DFT results

the reactant complex of the gas-phase protolysis Pt(MeCp)(CH3)2(OH) + H2O → Pt(MeCp)(CH3)(OH)2 + CH4, singlet / ωB97X-D3(BJ) / ΔS(298 K, 1 bar) relative to separated reactants: -135.9 J/(mol K) / Σq_Hirshfeld (atoms of reactant 1): 0.10 e
the reaction SiCl4* → SiCl3* + Cl* on Si-terminated tetragonal MoSi2(112) precovered with 16.9 Si per nm², 1.24 nm² cell / rev-vdW-DF2 (remark: this method missed its lab check on clean surfaces' barriers; the surface itself rearranges; the layer rearranges into a lower form than its reference; the layer has a lower arrangement that the search missed; counts from the reactant's rearranged layer; DFT didn't follow the whole path) / activation energy from the adsorbed reactant: 0.39 eV
reaction AlH(Cp)* → AlH* + (Cp)* on Al-terminated NiAl(100) / harmonic transition-state theory on optB88-vdW//rev-vdW-DF2 (remark: the same calculation in rev-vdW-DF2 missed its lab check on barriers; an adsorbate's ring lies on the surface, and has nearly left its metal; the barrier may be far too high, as the path may not begin at the reactant's lowest pose; no saddle, as the path falls straight to the products) / log10 k_f(200 °C) in s⁻¹: 7.3 / log10 k_f(300 °C) in s⁻¹: 8.5 / log10 k_f(400 °C) in s⁻¹: 9.4
IGZO in #160, Co dopant on a Zn site, ordered model, charge +1, 4 unpaired electrons, no free-carrier scattering, 1e20 defects/cm³ / HSE06 (partly with r2SCAN force constants) + T-matrix and Boltzmann transport (remark: the same calculation in r2SCAN missed its lab check on dopants that give free carriers; the defect's scattering is probably a little low; leaves out scattering by the defect's spin or reorientation; the change in the bonds probably reaches beyond the atoms calculated; the real, disordered material conducts heat much less well) / average inverse relaxation time for phonon-defect scattering at 0.5 THz (force-constant change ΔK only): 0.0045 ns⁻¹ / average inverse relaxation time for phonon-defect scattering at 1 THz (force-constant change ΔK only): 0.093 ns⁻¹ / average inverse relaxation time for phonon-defect scattering at 1.5 THz (force-constant change ΔK only): 0.77 ns⁻¹ / average inverse relaxation time for phonon-defect scattering at 2 THz (force-constant change ΔK only): 5.2 ns⁻¹ / average inverse relaxation time for phonon-defect scattering at 3 THz (force-constant change ΔK only): 31 ns⁻¹ / average inverse relaxation time for phonon-defect scattering at 4 THz (force-constant change ΔK only): 27 ns⁻¹
bare monoclinic HfO2(001), Ga atom (bonded to 3 C, and to O of the surface) of intact adsorbed GaEt3, coverage 0.95 per nm² / r2SCAN ΔSCF on r2SCAN+rVV10 geometries (remark: its lab check passed, but had no case like this; the surface is metastable, as it has a lower form; its calibration, in a metal, may not carry over) / Ga 2p3/2 core-level binding energy (CLBE, from the surface's pre-adsorption vacuum level, aligned to one measured peak): 1121.89 eV
the gas-phase ion-pair formation e⁻ + Cu(nacnac)(SMe2) → Cu(SMe2)⁻ (as loosely held pieces) + nacnac⁺ (rearranged) + e⁻, nacnac: N,N'-dimethyl-2,4-pentanediiminato / PBE0-D3(BJ)//ωB97X-D3(BJ) (remark: not checked against measurements; a ground state's spin is unsure) / 0 K thermochemical threshold energy: 7.39 eV
N vacancy plus Cl close to the interface between SiO₂ and the (1-100) face of GaN, 0.5 Å into the GaN from interface 1 / HSE06 (remark: one site in one model; includes a wider rearrangement of the stack; its depth differs with its charge; not checked against measurements) / binding energy with respect to atomic Cl (positive = exothermic binding), q = +1 → +1: 1.35 eV / energy cost of removing the bound Cl as a free atom with E_F at the conduction band edge of GaN: 2.64 eV
monolayer HfS2 on a polar monolayer of CuBiP2S6, √3×√3 on 1×1 cells, rotated by 30°, the polar layer strained to fit, the polar layer's dipole away from HfS2, which lies on its side without the Cu / HSE06 on r2SCAN+rVV10 geometries (remark: not checked against measurements) / valence band maximum relative to the vacuum above (at 0.47 of the way from Γ to M in the supercell's folded zone): -6.786 eV / layer-resolved VBM weight (layer 1, numbered bottom to top): 96 % / layer-resolved VBM weight (layer 2, numbered bottom to top): 4 % / conduction band minimum relative to the vacuum above, at M in the supercell's folded zone: -4.932 eV / CBM weight on layer 1 from the bottom: 1 % / CBM weight on layer 2 from the bottom: 99 %
initially clean Rh(100) after adsorption of 3.5 H atoms per nm², 1.15 nm² cell / r2SCAN+rVV10 (remark: from a provisional projection; its electronic state is in doubt) / initial-state average ICOHP of the back bonds to Rh left unbroken, for surface Rh that gains 2 added H neighbors: -1.33 eV / mean ICOHP of the intact Rh–Rh back bonds after modification, for surface Rh bonded to 2 added H: -1.18 eV
hydroxyl-covered (0001) face of hexagonal La₂O₃ with an areal density of 10.0 OH nm⁻², reaction O-H* + ZrCl4 → O-ZrCl3* + HCl (first ligand exchange), 1.20 nm² cell / RPBE//r2SCAN+rVV10 (remark: not checked against measurements) / reaction energy after desorption of the gaseous product, relative to the separated reactants: -1.23 eV / reaction energy at the most stable site found, from separated reactants to separated products: -1.28 eV / energy of the adsorbed products relative to the separated reactants, before desorption: -1.44 eV / desorption energy of the gas-phase product: 0.20 eV
zircon-type hafnium orthosilicate, Si-site vacancy, charge +2, spin 2, about Cs symmetry, nucleus: Hf with 8 O at 2.06 to 2.30 Å, 4.68 Å from the atom with the most spin / DD-PBE0 on HSE06 geometries (remark: a lower, rearranged state exists; the state is in doubt; the isotropic part lacks core polarization) / ¹⁷⁷Hf Fermi contact hyperfine interaction: -7.76 MHz / dipolar ¹⁷⁷Hf hyperfine coupling constant T (A∥ = a_iso + 2T): 0.25 MHz
ordered Hf₀.₅Zr₀.₅O₂ in #4, K dopant on a Hf site, an ordered alloy / DD-RSH-CAM / ε(2+/+) − E_v: 1.44 eV / E_c − ε(2+/+): 5.28 eV / ε(+/-) − E_v: 2.00 eV / E_c − ε(+/-): 4.72 eV / ε(-/3-) − E_v: 2.34 eV / E_c − ε(-/3-): 4.38 eV